Y-Ga-Al compound Y4Ga3Al in No. 25, neutral Al self-interstitial, 32-atom cell / r²SCAN (remark: doubtful: a label or description may not fit the structure that was computed) / density of states within about 0.4 eV of the Fermi level 0.671 states/eV per atom
calcium copper oxide Ca2CuO3 in No. 71, Bi at the Cu position, 11.1% Bi / r²SCAN / density of states within about 0.4 eV of the Fermi level 0.153 states/eV per atom
Nb4W3C3N4 in P3m1, Zr substituting for W (site 3 of 3), 8.33% Zr / OFR2 / density of states within about 0.4 eV of the Fermi level 0.233 states/eV per atom
tin silicide Sn3Si5 in No. 156, Al at the Si position (site 4 of 5), 20% Al / GGA-PBEsol / density of states within about 0.4 eV of the Fermi level 0.227 states/eV per atom
La5PbSiO12 in C2 / HSE / density of states within about 0.4 eV of the Fermi level 0.352 states/eV per atom
HfSe8Te2Ti4 in No. 164, neutral H interstitial defect, 45-atom cell / rev-vdW-DF2 / density of states within about 0.4 eV of the Fermi level 0.449 states/eV per atom
FeCoNi3 in P3m1, Ru substituting for Co (next to 6 Co, 3 Fe and 3 Ni), 12.5% Ru / r²SCAN (remark: doubtful: the cells may be in different spin or electronic states, so their differences needn't come from the stated change) / density of states within about 0.4 eV of the Fermi level 0.953 states/eV per atom / spin polarisation near the Fermi level -66.58 % / net spin moment of the cell 52.53 μB
Hf-Zr-Co compound HfZr3Co4 in No. 47, neutral vacancy on the Hf sublattice, 32-atom cell / HSE12 / density of states within about 0.4 eV of the Fermi level 0.496 states/eV per atom
Hf2Pt2Se3Te5 in Cm, Sb substituting for Te (site 4 of 5), 10% Sb / HSE / density of states within about 0.4 eV of the Fermi level 0.148 states/eV per atom
palladium gold telluride Pd8Au2Te in No. 12 / r2SCAN+SOC / density of states within about 0.4 eV of the Fermi level 0.789 states/eV per atom
NbS3TeW in No. 6, neutral vacancy on the W sublattice, 36-atom cell / r²SCAN / density of states within about 0.4 eV of the Fermi level 0.445 states/eV per atom
La2NTe in Cccm, neutral Te vacancy, 32-atom cell / GGA-PBEsol / density of states within about 0.4 eV of the Fermi level 0.615 states/eV per atom